Crystal; Symmetry; Case; Functional; Remark; Result; experiment
TaNb₃CN₃; R3m, no. 160; -; MS2; doubtful: it includes the strain energy of another functional's geometry; E_f -0.94 eV/atom; -
Ni₂CuInSb; P3m1, no. 156; -; MACE-MPA-0 (machine-learned potential); -; lowest zone-center optical phonon frequency (negative if imaginary) 76.67 1/cm; -
Hf₂Ti₂VN₅; C2/m, no. 12; +1% biaxial strain in the (001) plane; PBE; -; calculated band-gap energy 0.00 eV; -
MoTiSTe₃; P3m1, no. 156; -; r2SCAN+rVV10; doubtful: it includes the strain energy of another functional's geometry; E_f -0.68 eV/atom; -
Sn₆CSi₃; Cm, no. 8; -; PBEsol; -; V/N 25.0 Å^3/atom; -
Ba₂FeTaO₆; P4/mmm, no. 123; -; HSEsol; not the ground state; net magnetic moment μ 0.50 μB/atom; -
Mg₂YB₆; Cmmm, no. 65; -; PBEsol; -; E_f -0.30 eV/atom; -
cubic SrTiO₃; -; -4.5% uniaxial strain along [111]; PBEsol; -; calculated band-gap energy 1.66 eV; unstrained SrTiO3 (perovskite, Pm-3m): band gap 3.1 eV (indirect)